DFT results

We ran LDA on lead hafnium titanium oxide (Pb₂HfTiO₆) (space group P4/mmm, No. 123) and found that its ΔHf is -2.77 eV atom⁻¹. When lithium silver sulfide (LiAgS₂) (space group Pnnm, No. 58) is calculated with LDA, the ΔHf is -0.55 eV atom⁻¹.